First-principles data

- Cu substituting for Al at the asymmetric 31° grain boundary (-5 -3 4)/(-3 2 1) in θ-CuAl2, most favorable arrangement found at an antisite density of 7.25 nm⁻²: r²SCAN + Landauer transport (remark: this method missed its lab check on pure metals' clean boundaries; includes any change in the boundary's own structure; may depend on the cell's size) added area-specific resistance vs. the undoped boundary 0.337 fΩ m²
- wurtzite ZnO, scandium dopant on a zinc site (ScZn), defects of charge +1 at 1 × 10²⁰ cm⁻³, no scattering by free electrons or holes: PBEsol (partly with r²SCAN force constants) + T-matrix and Boltzmann transport (remark: the same calculation in r2SCAN missed its lab check on dopants that give free carriers; the defect's scattering is probably a little low; the longest shear waves are probably too slow) average phonon-defect scattering rate at 0.5 THz 0.036 ns⁻¹, average phonon-defect scattering rate at 1 THz 0.36 ns⁻¹
- pristine TiN(100), bis(ethylcyclopentadienyl)ruthenium adsorbed on a full inhibitor layer of HCOOH (bound by HCOOH → CHO2* + ½ H2; 5.6 per nm²), less one molecule per cell,, in-plane cell area 1.78 nm²: rev-vdW-DF2//r²SCAN+rVV10 (remark: not checked against measurements) adsorption energy of the intact molecule, negative when bound -0.77 eV
- elementary step cyclo[C(CH(CH3)2)CHCHC(CH2)CHCH]* -> cyclo[C(C(CH3)2)CHCHC(CH2)CHCH]* + H* on the Ru(0001) surface: RPBE//rev-vdW-DF2 (remark: not checked against measurements) reaction energy relative to isolated adsorbed species, without coadsorbate interactions 0.18 eV
- α-Al2O3 (R-3c), Fe on Al's site, charge +1, spin 1, about C1 symmetry, nucleus: Fe with 6 O at 1.84 to 1.92 Å, part of the defect and with the most spin: HSE06 hybrid DFT Voronoi spin population of the atom 2.012 electrons, net s-electron spin within the atom's projector augmented-wave sphere 0.012 electrons, local p-channel spin population (PAW-sphere projection) 0.024 electrons, d-orbital spin population in the atom's PAW sphere 1.975 electrons
- reaction MoO2F(g) + e⁻ → MoO2(g) + F⁻(g): PBE0-D3(BJ)//ωB97X-D3(BJ) (remark: not checked against measurements) thermochemical threshold at 0 K 2.52 eV
- a-In–Ga–Zn–O with cation ratio In:Ga:Zn = 2:1:1, O atom (of a hydroxyl; neighbours In at 2.17 Å (which has 5 O), In at 2.29 Å (6 O), In at 2.37 Å (6 O); H at 0.986 Å; 0.99 Å from the defect) at interstitial H (charge +1; as a hydroxyl; nearest metals In at 2.5 Å, Ga at 2.7 Å, In at 2.7 Å, In at 2.8 Å and In at 3.1 Å), 1 eV broadening, energies calibrated against the measured ZnO peak: r²SCAN with half a core hole (remark: not checked against measurements; a learned potential made the glass) cross section at the 1st of 3 maxima in the O K-edge NEXAFS spectrum 0.76 Mb, O K-edge XAS peak cross-section (peak 2 of 3) 1.23 Mb, O K-edge absorption cross section at the 3rd of 3 peaks 0.44 Mb
- a free-standing (110) film of 3 cation layers cut from non-polar orthorhombic (Pbcn) ZrO2, indexed on a 5.0 × 5.6 × 5.2 Å cell, bare: HSE06 on r²SCAN+rVV10 geometries (remark: not checked against measurements) ΔE_bulk of the parent phase relative to the m-phase (P21/c) 112.1 meV per cation
- pristine W(110), reaction HfCp(NMe2)3 → C11H22HfN3* + H* (by C-H scission; HfCp(NMe2)3 = (cyclopentadienyl)tris(dimethylamido)hafnium) at a full inhibitor layer of butanoic acid (bound by nPrCOOH → C4H7O* + O* + ½ H2; 4.0 per nm²), surface cell area 1.48 nm², p = 10 Pa: transition-state theory on optB88-vdW//r²SCAN+rVV10 (remark: not checked against measurements; a product has no bond to the surface, and might desorb; with estimated vibrations) log10 of the rate constant of the reverse reaction in s⁻¹ at 250 °C 8.8
- YCl3⁻ formation through loss of neutral AsH3 in DEA to gaseous YCl3(AsH3): r²SCAN-D4//ωB97X-D3(BJ) (remark: not checked against measurements) thermochemical threshold at 0 K -0.88 eV
- α-MoO3(010) (initially bare) after replacement of 1.5 O/nm² with 2 F per O, reaction O(surface) + 2 HF(g) → 2 F(surface) + H2O(g), 1.29 nm² slab cell: r²SCAN+rVV10 (remark: not checked against measurements; the slab may be too thin) average reaction energy from zero to this coverage -0.32 eV, mean energy change of the reaction on going from 0.8 nm⁻² to this coverage -0.64 eV
- freestanding AlN thin film with (0001) orientation and 10 cation layers derived from the wurtzite structure (P63mc), 2×2 surface unit cell (33 Å²) with 3 each of OH⁻ and H⁺ adsorbed on the positive and negative sides, respectively: r²SCAN+rVV10 (remark: not checked against measurements) polar displacement at the film center normalized to the bulk value (along the bulk polar direction) 104 %, in-plane polar displacement of cations relative to anions at the film centre (magnitude) 0.000 Å, mid-film polar displacement δz (cations relative to anions, z toward the positive face) 0.613 Å
- wurtzite AlN alloyed with Mg and Ta at 16.7% and 8.33% of the cation sites, respectively, (0001) growth plane, -1% biaxial strain, disorder represented by a single quasi-random Al36Mg8Ta4N48 supercell: r²SCAN+rVV10 (remark: not checked against measurements) a-axis lattice parameter 3.148 Å, c-axis length 5.062 Å
- a-InGaZnO4 model prepared by cooling at 270 K/ps, Zn atom (bonded to 4 O; 2.57 Å from the defect) at interstitial H (charge -1; as H on metal; nearest metals Zn at 1.7 Å, In at 1.9 Å, Zn at 2.6 Å, Ga at 2.8 Å and Ga at 3.0 Å): HSE06 on r²SCAN geometries (remark: such values missed their lab check; a learned potential made the glass; usually not the lowest form at this charge; the sign means little, as η is near 1) ⁶⁷Zn quadrupole coupling C_Q (eQV_zz/h) 16.7 MHz
- α-quartz SiO2(0001) with 9.7 geminal silanols per nm², etch step (*O)2SiF2 + HCl(g) + NH3(g) → (*O)SiClF2 + *OH + NH3(g) (HCl breaking the Si-O back bond, with NH3 as the proton's relay), 1.44 nm² cell: r²SCAN+rVV10 vacuum-referenced highest occupied eigenvalue of the slab prior to the step -8.17 eV, energy of the lowest unoccupied state of the initial slab, referenced to vacuum -1.95 eV, vacuum-aligned highest occupied level of the product slab, free of gaseous products -8.16 eV, lowest unoccupied energy level of the slab relative to vacuum after the reaction step and removal of any gaseous product -1.90 eV
- a-In–Ga–Zn–O with cation ratio In:Ga:Zn = 2:2:1, O atom (neighbours Ga at 1.90 Å (which has 3 O), In at 2.14 Å (5 O), In at 2.14 Å (5 O); 2.89 Å from the defect) at interstitial H (charge -1; as H on metal; nearest metals Ga at 1.6 Å, In at 2.5 Å, Zn at 3.3 Å, Zn at 3.3 Å and In at 3.3 Å): r²SCAN ΔSCF (remark: not checked against measurements; a learned potential made the glass; usually not the lowest form at this charge; without the cell's charged background, about 0.2 eV higher per unit of positive charge) O 1s XPS binding energy shift vs. the mean over O atoms in the defect-free film -0.41 eV
- bare GaN(11-20), reaction In (adatom) + Ga (top layer) → In (top layer) + Ga (adatom) (an adatom's exchange into the top layer), in-plane supercell area 1.14 nm²: rev-vdW-DF2//r²SCAN+rVV10 (remark: not checked against measurements; its electronic state is in doubt) ΔE‡ 2.08 eV, reverse reaction barrier 0.87 eV
- restructured β-Ga2O3(010) surface, fluorinated with terminal and bridge-bonded F, onto which 1.5 HF per nm² have been adsorbed, reaction HF(g) → HF(surface, split or whole), 1.37 nm² slab cell: RPBE//r²SCAN+rVV10 (remark: not checked against measurements; a rebuilt layer, which a real surface needn't reach) average reaction energy from zero to this coverage -0.35 eV, mean energy change of the reaction on going from 0.7 nm⁻² to this coverage -0.37 eV
- TiC (Fm-3m), Mn migration by the vacancy mechanism, on C's site, paired with a vacancy of C: RPBE on r²SCAN geometries (remark: not checked against measurements) binding energy of the solute–vacancy pair (positive values mean binding) 0.11 eV
- wurtzite GaN, fluorine dopant on a nitrogen site complexed with the gallium vacancy (FN–VGa), total magnetic moment 1 μB for q = +2 and 2 μB for q = +1: HISS (remark: the spin is unsure; may be a broken-symmetry spin state; such values missed their lab check) ΔE_rel at q = +2, initial geometry q = +1 0.74 eV, electron–phonon coupling strength (Huang–Rhys factor) in charge state +2, from the geometry of charge state +1 18, effective vibrational quantum ħΩ at charge +2 along the generalized coordinate Q between charge states +2 and +1 36 meV, ΔE_rel at q = +1, initial geometry q = +2 0.72 eV, electron–phonon coupling strength (Huang–Rhys factor) in charge state +1, from the geometry of charge state +2 17, effective vibrational quantum ħΩ at charge +1 along the generalized coordinate Q between charge states +2 and +1 37 meV
- MoOCl3 adsorbed on Mo/Si-terminated tetragonal MoSi2(110): rev-vdW-DF2 ZPE change on adsorption 0.03 eV, net atoms-in-molecules (AIM) charge of the adsorbate -1.36 e, work function change upon adsorption at one adsorbate per 1.25 nm² 0.51 eV, harmonic ν_max of the adsorbate 682 cm⁻¹
- 4H-SiC (P63mc), boron dopant on a carbon site complexed with a native carbon interstitial (B_C–C_i), 4H polytype, charge -1, Cs symmetry, local vibrational mode: the 2nd highest of 3 found about its light atoms: r2SCAN meta-GGA ¹²C→¹³C isotope shift of the harmonic frequency for the defect's C atom -29.6 cm⁻¹
- c-In2O3, chromium dopant on an indium site (CrIn), charge +1, spin 1, on the In site with 6 O at a mean 2.19 Å, about C2 symmetry, nucleus: O with 1 Cr at 1.91 Å and 3 In at 2.26 to 2.32 Å, 1.91 Å from the atom with the most spin, mean of 2 alike: PBEsol on HSE06 geometries isotropic hyperfine parameter a for ¹⁷O 1.48 MHz, axial component of the ¹⁷O hyperfine tensor, (A∥ − A_iso)/2 3.71 MHz, e²qQ/h for ¹⁷O -3.73 MHz, Voronoi spin population of the atom -0.005 electrons
- L10 TiAl(111) under a thin melt-quenched Al2O3 layer, areal atomic density of layer 49 nm⁻², 2 samples averaged, 111 Å² periodic surface cell: PBEsol + Boltzmann transport (remark: the same calculation in r2SCAN missed its lab check on pure metals; a learned potential made the layer) fraction of drift momentum lost in surface scattering, 1 - p (0 if specular) 0.905, current-direction-averaged slope of film resistivity versus inverse thickness per surface, thick-film limit 16.07 μΩ cm nm, one surface's contribution to (ρ − ρ0)d in a thick film with current along [1-10] 11.74 μΩ cm nm, one surface's contribution to (ρ − ρ0)d in a thick film with current along [11-2] 20.40 μΩ cm nm